formation of Rh(CO)$_{2}$* and CH$_{2}$CHCH$_{2}$* from Rh(CH$_{2}$CHCH$_{2}$)(CO)$_{2}$* on rhodium (111) precovered with NH at an areal density of 6.0 × 10¹⁴ cm⁻², 1.01 nm² surface supercell
functional: r²SCAN+rVV10//rev-vdW-DF2
remark: the same calculation in rev-vdW-DF2 missed its lab check on clean surfaces' barriers; the barrier may be too high, as the path starts above the reactants' lowest state; the layer rearranges into a higher form than its reference, and a lower one may exist; DFT didn't follow the whole path; the slab's lower magnetic state isn't used
transition-state energy referenced to the vapor-phase reactant: -1.62 eV
transition-state energy relative to that on the clean surface, both referenced to the gas phase: 1.66 eV